Within MACE-MPA-0 (machine-learned potential), ordered CuIn₀.₇₅Ga₀.₂₅O₂ [No. 164] (+0.75% (0001) biaxial strain) is found to have an energy relative to the unstrained structure of 0.863 meV/atom and a mean in-plane stress σ∥ (positive = tensile) of 1.327 GPa. Sr₃LaTaAl₃O₁₂ [No. 38] was studied in r2SCAN, where its DOS within ~0.4 eV of EF equals 0.249 states/eV per atom. Within PW91, ordered Sc₀.₅Al₀.₅N [No. 156] (remark: doubtful: it includes the strain energy of another functional's geometry) is found to have a ΔHf of -1.50 eV/atom. the scandium titanium nitride Sc₃TiN₄ [No. 221] (+3% [111] uniaxial strain) was studied in SevenNet-0 (machine-learned potential), where its atomic volume equals 11.1 Å^3/atom. Within HSE03, the indium manganese tin telluride In₂MnSnTe₄ [No. 121] is found to have a largest atomic spin magnetic moment of 4.398 μ_B. the indium gallium magnesium oxide InGaMgO₄ [No. 160] was studied in PBE (remark: without LO-TO splitting), where its highest phonon wavenumber at q = 0 (without LO–TO splitting) equals 624 cm^-1. Within LDA, intermetallic NiCu₅ [No. 12] ((001) in-plane biaxial strain of -2.25%, no out-of-plane cell relaxation) is found to have a DOS within ~0.2 eV of EF of 0.385 states/eV per atom, an energy relative to the unstrained structure of 17.00 meV/atom and a mean in-plane stress σ∥ (positive = tensile) of -11.88 GPa. Within LDA, the titanium tantalum niobium carbide TiTa₂NbC₄ [No. 65] (+1.6% (001) biaxial strain) is found to have an atomic volume of 10.8 Å^3/atom. Within HSE06@PBE, the lithium arsenide Li₃As [No. 194] is found to have a theoretical VBM–CBM gap of 1.18 eV. VNi3Si8 [Cmmm] was studied in PBEsol, where its atomic volume equals 13.5 Å^3/atom. Within PBEsol, the niobium oxide NbO [No. 221] is found to have a DOS within ~0.2 eV of EF of 0.373 states/eV per atom. Within SevenNet-l3i5 (machine-learned potential), ordered Hf₁.₅Zr₀.₅N [No. 9] is found to have an atomic volume of 15.8 Å^3/atom.